Simulation summary

Si3N4 on the polar faces of Al0.25Ga0.75N, N atom (bonded to 2 Al at 1.84 to 1.96 Å and 2 Ga at 1.90 to 1.91 Å; 4.6 Å from the defect's centre; 1.3 Å into the Al0.25Ga0.75N from the interface at the N face (000-1) of Al0.25Ga0.75N) at an N vacancy (charge +2; spin moment 1 μB; 5.8 Å into the Al0.25Ga0.75N from the interface at the N face (000-1) of Al0.25Ga0.75N) in a stack | HSE06 (remark: one small model of the interface) | ground-state intrinsic atomic orbital (IAO) charge on the nitrogen atom -1.01 e